First-principles data

Compound  Space group  System  Theory  Calculated band gap [eV]  observed
cubic Rh1 Sc1 Te1  F$\bar{4}$3m, no. 216  -  SCAN  0.39  -
KAlH2  Cmcm  -  evGW0@r2SCAN  2.55  -
RuB  P-6m2  +1% biaxial strain in the (10-10) plane  AM05  0.00  -
cubic Al1 Rh1 Sr1 Zr1  F$\bar{4}$3m, no. 216  -  HSE  0.98  -
thortveitite-type Y$_{2}$Si$_{2}$O$_{7}$  -  -  HSE  6.64  -
Sc2In2C  R-3m  -  HSE  0.00  -
monoclinic Ag1 Bi1 In2 Ni1 Sb1  C2, no. 5  -  HSE  0.00  -
K3Sc3Se2STe3  Cm  -0.8% uniaxial strain along [100]  HSE  1.59  -
AgInC4N4  P-43m  -  r2SCAN+D3(BJ)-ATM  4.44  -
geikielite (MgTiO3)  R-3  -  HSE  5.30  band gap 3.7 eV (geikielite)
orthorhombic ordered Mg$_{0.75}$Zn$_{0.25}$O  Pmmm, no. 47  (001) in-plane biaxial strain of -2.4%  r2SCANh  4.88  -
IrPS  P213  -  HSE03  2.49  -
trigonal Ga1 In2 N3  P$\bar{3}$m1, no. 164  -  r2SCAN+SOC  0.89  -
hexagonal Ag1 C2 Li1  P$\bar{6}$m2, no. 187  -  DD-RSH-CAM  3.54  -
hexagonal C2 Nb4 Si1 Sn1  P$\bar{6}$m2, no. 187  using the Hf$_{4}$C$_{2}$SiSn cell parameters  HSE  0.00  -
triclinic Ga1 P1 S2 Se2  P1, no. 1  -  MN12-SX  2.99  -
tetragonal Cu3 La4 Zn1  P4/mmm, no. 123  under 8 GPa  HSE  0.00  -
monoclinic Li3 Na1 Sr2 Te4  Cm, no. 8  -  HSE  3.29  -
Ga4Te3Se  P3m1  +0.75% shear strain between [0001] and [11-20]  r2SCAN+D3(BJ)  0.75  -
monoclinic Mg1 S2 Se1 Te1 Zn3  Pm, no. 6  -  vdW-DF3-opt1  0.63  -
orthorhombic Hf3 Sc1 Ti2  Amm2, no. 38  -  HSE  0.00  -
trigonal Bi1 Ni1 Te1  P3m1, no. 156  -  HSE  0.00  -
Ta3TiMo2  P4/mmm  -  HISS+SOC  0.00  -
rhombohedral Mo3 Sn2 V3  R32, no. 155  using the V$_{3}$Mo$_{3}$Ge$_{2}$ cell parameters  HSE  0.00  -
trigonal Au1 Ga3 Sc2  P3m1, no. 156  -  HISS  0.00  -
tetragonal Cd1 O4 Rb2 Zr1  I$\bar{4}$, no. 82  -  DSH  6.01  -
Ti2PtS2Se4  P3m1  on the lattice of Sn2PtS2Se4  rVV10+SOC  0.00  -
alpha-GeTe  -  -1% axial strain in the [1$\bar{1}$00] direction  HSE  0.63  unstrained GeTe (R3m): optical gap 0.8 eV (crystalline, approximate absorption edge, probably Burstein-shifted above the true gap)
orthorhombic H3 I1 Si1  Cmc2$_{1}$, no. 36  under 4 GPa  HSE06+D3  4.02  -
tetragonal Ca2 Mg1 N1 Sb1  P4/mmm, no. 123  -  vdW-DF  0.00  -
IrRu3  Pm-3m  -  BLYP  0.00  -
monoclinic Ag1 In1 Se1 Te1  Cc, no. 9  -  HSE  0.93  -